formula & symmetry & functional & result \\
\hline
Ru$_2$Sr$_5$N$_7$ & P$\bar{1}$, no. 2 & DFT (r2SCAN) & modulus of rigidity (G) 37.2 GPa; E 96.0 GPa; Poisson's ratio σ 0.29; density ρ 5.06 g/cm3; K 74.1 GPa; universal anisotropy index A^U 0.32 \\
TiZrCuS$_4$ & Imma, no. 74 & DFT (r2SCAN) & bulk modulus K 91 GPa \\
TiZn$_2$F$_8$ & C2/m, no. 12 & hybrid DFT (HSE06) & computed smallest direct gap 5.93 eV; computed band gap with SOC 5.76 eV \\
ordered Rb$_{0.5}$Li$_{0.5}$Br & Cmcm, no. 63 & r2SCAN+rVV10 & hydrostatic pressure coefficient of the energy gap 48.9 meV/GPa; computed hydrostatic deformation potential of the gap (dE_g/dlnV) -0.89 eV; computed derivative of the smallest direct gap with respect to ln V -0.89 eV; K 18.3 GPa \\